{"compound": "CuAu-ordered GaAlAs2", "space_group": "P-4m2", "system": "Au on Al's site, an ordered alloy", "method": "DD-RSH-CAM", "luminescence band width at 300 K for capture of a hole by the defect with charge -2 [eV]": 0.20}
{"compound": "the gas-phase ion-pair formation e⁻ + BHBr2 → BBr2⁺ + H⁻ + e⁻", "method": "ωB97M-V//ωB97X-D3(BJ)", "remark": "not checked against measurements", "thermochemical threshold at 0 K [eV]": 10.71}
{"compound": "aluminum nitride", "space_group": "P63mc, no. 186", "system": "Al-site Fe at a c-type TSD, screw dislocation, b = [0001], line parallel to b, lowest-energy core configuration found, 1 defect per 10.0 Å of dislocation length", "method": "r²SCAN", "nearest-neighbor distance of Fe at the dislocation core, charge state 0 [Å]": 1.86, "Löwdin charge on Fe at the dislocation core in charge state 0 [e]": 1.25, "Hirshfeld-projected atomic moment of iron at the dislocation core for defect charge 0 [μ_B]": 2.56, "distance r from the core center, most stable site, charge state 0 [Å]": 1.4, "percentage excess in Voronoi volume, in the pristine core, at its preferred site in charge state 0 [%]": 3.8}
{"compound": "HfBr4 adsorbed on α-cristobalite SiO2(101) with 2.4 OSiMe3 and 2.4 OH per nm²", "system": "coverage 0.61 per nm², intact", "method": "HSE06-D3//r2SCAN+rVV10", "remark": "not checked against measurements; distant slab atoms move, so it may depend on the cell's size; one of several forms of this termination", "adsorption energy, negative when adsorption is favourable [eV]": -1.08}
{"compound": "β-Si3N4(0001) with F and NH coverages of 6.0 and 6.0 nm⁻²", "system": "etch step (*N)2(*NH)SiF + HF(g) + NH3(g) → (*N)2SiF2···*NH2 + NH3(g) (HF adding across the Si-N back bond (to *NH), with NH3 as the proton's relay), 1.50 nm² surface cell", "method": "HSE06-D3(BJ)//r2SCAN+rVV10 with a ωB97M-V cluster correction", "remark": "r2SCAN+rVV10 missed its lab check on barriers", "activation energy from the adsorbed state [eV]": 1.26, "barrier height relative to the separated reactants [eV]": 0.19, "reverse activation barrier with respect to the adsorbed final state [eV]": 0.38, "effective activation energy E_a,eff (largest rise from any state to any subsequent state, desorption included) [eV]": 1.35}
{"compound": "bare cubic TaN(100), distorted", "system": "Mo(CO)6 adsorbed, 1.54 nm² supercell", "method": "transition-state theory on r2SCAN+rVV10", "remark": "not checked against measurements; a structure isn't fully relaxed; the ideal slab's distortion is peculiar to this cell", "k_B T² d ln k_des/dT for molecular desorption at 250 °C [eV]": 3.64, "log10 of the desorption prefactor of the molecularly adsorbed species in s⁻¹ at 250 °C": 22.0, "decadic logarithm of the molecular desorption rate constant in s⁻¹ at 150 °C": -21.4, "decadic logarithm of the molecular desorption rate constant in s⁻¹ at 250 °C": -13.1, "decadic logarithm of the molecular desorption rate constant in s⁻¹ at 350 °C": -7.5, "decadic logarithm of the molecular desorption rate constant in s⁻¹ at 450 °C": -3.5}
{"compound": "amorphous indium gallium zinc oxide with an atomic ratio of In:Ga:Zn = 2:1:2", "system": "15 O atoms (those within 4 Å of the defect) at an O vacancy holding two H (charge 0; as two H on metals; the missing O was bonded to 2 In and 2 Zn; nearest metals In at 2.2 Å, In at 2.2 Å, Zn at 2.6 Å, Zn at 3.1 Å and In at 3.7 Å)", "method": "r²SCAN", "remark": "not checked against measurements; a learned potential made the glass", "average initial-state O 1s BE shift vs. the same atoms in the defect-free cell [eV]": -0.06}
{"compound": "Mo(NH2)F* → Mo(NH2)* + F* on the Mo/N-terminated β-Mo2N(001) surface", "method": "RPBE//rev-vdW-DF2", "remark": "the program warned about an electronic state", "forward activation barrier from the adsorbed reactant [eV]": 1.13}
{"compound": "CH2CHCH adsorbed on Si-terminated CoSi2(111)", "method": "rev-vdW-DF2", "remark": "this method missed its lab check", "formation energy w.r.t. CH4(g) + H2(g) [eV]": 2.75}
{"compound": "the reaction cyclo[CCCH2CHCHCHCHCH]* → cyclo[CCCH2CCHCHCHCH]* + H* on Al/Ir-terminated IrAl(110)", "method": "r2SCAN+rVV10//rev-vdW-DF2", "remark": "not checked against measurements", "ΔE_r (each adsorbed species calculated separately) [eV]": 0.68}
{"compound": "amorphous Al2O3 with 7.2 OH per nm²", "system": "reaction O-H* + MoCp2H2 → O-MoH2(C5H5)* + CpH (MoCp2H2 = bis(cyclopentadienyl)dihydridomolybdenum), 1.11 nm² cell", "method": "optB88-vdW//r2SCAN+rVV10", "remark": "r2SCAN+rVV10 missed its lab check on barriers; one patch of a glass that a learned potential made; the slab has a lower form", "activation barrier from the adsorbed state [eV]": 1.58, "TS energy relative to separated reactants [eV]": 0.32}
{"compound": "elementary step AlClI2* → AlI2* + Cl* at the Al/Ni-terminated (110) surface of NiAl", "method": "r2SCAN+rVV10//rev-vdW-DF2", "remark": "this method puts whole depositions too far uphill; a pose with a barely broken bond is lower", "ΔE_r (each adsorbed species calculated separately) [eV]": 0.17}
{"compound": "gas-phase dissociative electron attachment e⁻ + Ni(CO)3(CNMe) → Ni(CO)2(CNMe)⁻ + CO", "system": "CNMe: methyl isocyanide", "method": "PBE0-D3(BJ)//ωB97X-D3(BJ)", "remark": "not checked against measurements", "thermochemical threshold at 0 K [eV]": 0.43}
{"compound": "amorphous HfO2/amorphous Al2O3 heterostructure", "system": "O atom (bonded to 3 Hf at 1.97 to 2.17 Å; 2.1 Å from the defect's centre; 2.2 Å into the amorphous HfO2 from the interface) at an O vacancy (charge 0; 4.1 Å into the amorphous HfO2 from the interface) in a stack", "method": "PBEsol ΔSCF on HSE06 geometries", "remark": "atoms' shifts narrowly missed their lab check; one small model of the interface", "O 1s core-level shift relative to the same atom in the defect-free structure [eV]": 0.14, "initial-state component of the O 1s CLS vs. the same atom in the defect-free cell [eV]": 0.20, "contribution of final-state screening to the oxygen 1s XPS shift compared with the same atom without the defect [eV]": -0.06}
{"compound": "tungsten(III) chloride", "space_group": "R-3, no. 148", "method": "RPBE//rev-vdW-DF2", "remark": "has imaginary modes; open d shells are described poorly without a U; only collinear orders in a small cell were searched", "net moment m per formula unit [μ_B]": 0.00, "maximum on-site magnetic moment [μ_B]": 0.39}
{"compound": "bare Ru(0001) slab", "system": "C atom (in C4H4S; bonded to H and 2 C, and to Ru of the surface; one of 2 alike) of reacted thiophene (rearranged), 0.99 nm⁻² coverage", "method": "r2SCAN ΔSCF on r2SCAN+rVV10 geometries", "remark": "its lab check passed, but had no case like this; other products may be lower", "Fermi-referenced C 1s XPS binding energy calibrated to a single measured peak [eV]": 284.11}
{"compound": "gaseous AlCl3(NH2Me)", "method": "PBE0-D3(BJ)", "central-atom-to-ligand Al-Cl distance [Å]": 2.114, "central-atom-to-ligand Al-N distance [Å]": 1.986, "intrinsic atomic orbital charge on the central Al [e]": 0.98, "q(Al) of the central atom from Bader analysis [e]": 2.44}
{"compound": "gas-phase reaction SiH3(CH2Ph) → SiH2 + toluene", "method": "PBE0-D3(BJ)", "remark": "the same calculation in ωB97M-V missed its lab check", "ΔH‡_298K for a single step [kJ/mol]": 273.4, "single-step entropy of activation, ΔS‡, at 298 K and 1 bar [J/(mol K)]": 9}
{"compound": "amorphous indium gallium zinc oxide with an atomic ratio of In:Ga:Zn = 1:3:6", "system": "O atom (bonded to 1 Ga and 2 Zn; 2.88 Å from the defect) at interstitial H (charge -1; as a hydroxyl; nearest metals Zn at 2.5 Å, Zn at 2.6 Å, In at 2.7 Å, Ga at 3.0 Å and Zn at 3.0 Å)", "method": "LAK on r2SCAN geometries", "remark": "such values missed their lab check; a learned potential made the glass; it may ionize in a larger cell; metals trap two of the electrons, and in HSE06 such forms are almost never as stable as charge +1; includes a lasting rearrangement of the glass", "nuclear quadrupole coupling constant C_Q of ¹⁷O [MHz]": 3.66}
{"compound": "chlorinated monoclinic HfO2(-111), with 2.3 terminal Cl and 6.9 bridging Cl per nm²", "system": "one impact of a neutral 25 eV Ar atom, incident along the normal, on a line that passes 0.48 Å from Cl 1.1 Å above the top and 1.72 Å from Hf 0.6 Å below the top, slab at 0 K", "method": "r2SCAN molecular dynamics", "remark": "one trajectory, not a mean", "highest single-atom chlorine recoil energy in the target [eV]": 15.49}
{"compound": "gaseous B(CF3)⁻", "system": "doublet, anion of: (trifluoromethyl)boron", "method": "ωB97X-D3(BJ)", "R_B–C [Å]": 1.637}
{"compound": "lanthanum antimonide (La4Sb3)", "space_group": "I-43d, no. 220", "system": "cell and coordinates from the r²SCAN meta-GGA", "method": "LAK + Boltzmann transport with a constant mean free path", "remark": "the same calculation in r2SCAN missed its lab check; without dispersion, so weakly bound layers or chains may lie too far apart; the mean Hall coefficient's sign depends on the scattering that is assumed", "ordinary low-field Hall coefficient R_H at 295 K (negative for electrons) [×10⁻¹⁰ m³/C]": -2.23}
{"compound": "missing O atom with S added, near the boundary of amorphous Al2O3 on amorphous InGa3Zn2O8", "system": "0.7 Å deep in a-Al2O3, measured from interface 1", "method": "HSE06", "remark": "one site in one model; the glass itself may hold the carrier; includes a wider rearrangement of the stack; an unsure charge correction; its depth differs with its charge; this method missed its lab check", "(+4/+3) charge transition level above the VBM of amorphous InGa3Zn2O8 [eV]": 0.98, "(+2/0) charge transition level above the VBM of amorphous InGa3Zn2O8 [eV]": 2.84}
{"compound": "amorphous indium gallium zinc oxide with an atomic ratio of In:Ga:Zn = 1:2:1", "system": "O atom (bonded to 1 Ga and 3 Zn at 1.86 to 2.14 Å), melt-quench model no. 1, without defects", "method": "LAK on r2SCAN geometries", "remark": "such values missed their lab check; a learned potential made the glass", "nuclear quadrupole coupling constant C_Q of ¹⁷O [MHz]": -2.31}
{"compound": "AlCl3 adsorbed on bare zinc-blende ZnS(110)", "system": "0.82 intact molecules per nm²", "method": "ωB97M-V//r2SCAN+rVV10", "remark": "the same calculation in r2SCAN+rVV10 missed its lab check", "adsorption energy with respect to 1/2 Al2Cl6(g) [eV]": -1.35}
{"compound": "gas-phase transition state en route from MoO2Br2 and HCHO to the addition product Mo(HCOO)(OH)Br2", "system": "2-step triplet route, step 1", "method": "ωB97X-D3(BJ)", "unsigned imaginary frequency ν_i [cm-1]": 333, "additional inter-reactant Mo–O bond distance [Å]": 2.11, "Mo–O Mayer BO (additional inter-reactant bond)": 0.48, "additional inter-reactant O–C bond distance [Å]": 2.00, "O–C Mayer BO (additional inter-reactant bond)": 0.31, "Hirshfeld fragment charge (first reactant) [e]": -0.13}
{"compound": "MoO(acac)2(OH) adsorbed on Mo(110)", "system": "acac: acetylacetonate", "method": "rev-vdW-DF2", "remark": "this method missed its lab check; some starts fell apart, so it may be short-lived", "formation energy relative to Mo(s), CH4(g), H2O(g) and H2(g) [eV]": 3.72}
{"compound": "third transition state in the aqueous cleavage of the Si-Si bond of SiF3-SiH3 (a cluster model of silicon) by F⁻", "system": "3 further explicit waters, etchant at 1 mol/L, associative path; at this point: Si-Si breaks and 2 H transfers", "method": "B3LYP-D4/C-PCM", "internuclear distance of the scissile Si–Si bond to the leaving group [Å]": 3.440, "imag. freq. (abs. value) [cm-1]": 73}
{"compound": "HfCp(NMe2)3 adsorbed on bare TiN(100)", "system": "coverage 0.86 per nm², intact", "method": "r2SCAN+rVV10", "remark": "this method missed its lab check", "adsorption energy, negative when adsorption is favourable [eV]": -2.12}
{"compound": "wurtzite Zn0.67Mg0.33O with Ga on 12.5% of the cation sites and compensating vacancies on 6.25% of the cation sites", "system": "stress-free, one quasi-random Zn23Mg16Ga6O48 cell, lowest unconstrained path found for polarization reversal in 48 formula units", "method": "r²SCAN", "remark": "not checked against measurements", "ΔE_sw (switching barrier) [meV per formula unit]": 17.5}
{"compound": "MgNi2Sn", "space_group": "Fm-3m", "method": "PBEsol + Boltzmann transport", "remark": "the same calculation in r2SCAN missed its lab check", "phonon-limited electrical resistivity at 295 K [micro-ohm cm]": 8.11, "phonon-limited electrical resistivity at 373 K [micro-ohm cm]": 10.4, "phonon-limited electrical resistivity at 673 K [micro-ohm cm]": 18.9}
{"compound": "AbA BcB AbA BcB AbA polytype of 5-layer WS2", "system": "stacking sequence read from the bottom up, capital letters denote anions", "method": "rev-vdW-DF2", "remark": "not checked against measurements", "in-plane lattice constant held at the single-layer value [Å]": 3.170, "interlayer binding energy per unit area per interface [meV/Å²]": 22.55, "electrostatic potential offset between vacuum plateaus (top minus bottom) [mV]": 0.0, "out-of-plane dipole moment per unit area P_2D (positive upward) [pC/m]": 0.000}